DFT results

At the LAK on r2SCAN geometries level, an In atom (bonded to 5 O; 3.15 Å from the defect) at interstitial H (charge -1; as a hydroxyl; nearest metals Ga at 2.5 Å, Zn at 2.7 Å, In at 2.8 Å, In at 3.1 Å and In at 3.1 Å) in amorphous InGaZnO4 of low density (4.75 g/cm³) (remark: such values missed their lab check, which had only other elements; a learned potential made the glass; metals trap two of the electrons, and in HSE06 such forms are almost never as stable as charge +1; includes a lasting rearrangement of the glass) shows a QCC C_Q for In-115 of 294 MHz.